First-principles data

According to LAK on r²SCAN geometries, an O atom (bonded to 1 In, 1 Ga and 2 Zn; 2.98 Å from the defect) at an O vacancy holding one H (charge +1; as H on metal; the missing O was bonded to 1 In, 1 Ga and 2 Zn; nearest metals Zn at 1.7 Å, Zn at 1.9 Å, Ga at 2.2 Å, In at 2.5 Å and Zn at 3.1 Å) in reduced-density amorphous InGaZnO4 (ρ = 4.75 g cm⁻³) (remark: such values missed their lab check; a learned potential made the glass) has a ¹⁷O quadrupole coupling constant (C_Q) of 2.90 MHz.
According to r2SCAN, an O atom (bonded to 1 In and 3 Zn; 2.77 Å from the defect) at an O vacancy holding one H (charge -1; as H on metal; the missing O was bonded to 3 In and 1 Zn; nearest metals In at 1.9 Å, Zn at 2.3 Å, In at 2.3 Å, In at 2.5 Å and In at 3.7 Å) in amorphous In-Ga-Zn oxide (In:Ga:Zn = 5:1:3) (remark: such values missed their lab check; a learned potential made the glass; it may ionize in a larger cell; metals trap two of the electrons, and in HSE06 such forms are almost never as stable as charge +1) has a ¹⁷O quadrupole coupling constant (C_Q) of 2.89 MHz and a quadrupolar asymmetry of 0.26.
According to r2SCAN, an O atom (bonded to 1 In and 2 Zn at 1.94 to 2.03 Å) in amorphous In-Zn oxide (In:Zn = 1:2) (defect-free, quenched sample 1) (remark: such values missed their lab check; a learned potential made the glass) has a ¹⁷O quadrupole coupling constant (C_Q) of 3.71 MHz and a quadrupolar asymmetry of 0.59.
At the HSE06 on r²SCAN geometries level, an O atom (bonded to 3 Ga; 2.77 Å from the defect) at an O vacancy (charge +2; the missing O was bonded to 3 Ga; nearest metals Ga at 2.0 Å, Ga at 2.1 Å, Ga at 2.5 Å, In at 3.0 Å and Ga at 3.3 Å) in amorphous indium gallium oxide with an atomic In:Ga ratio of 1:5 (remark: such values missed their lab check; a learned potential made the glass) shows a ¹⁷O quadrupole coupling constant (C_Q) of 6.02 MHz.